formula & symmetry & method & remark & magnetic moment per atom [μB per atom] \\
\hline
S$_{14}$Tm$_{11}$ & Cm, no. 8 & r²SCAN & 4f moments left out & 0.00 \\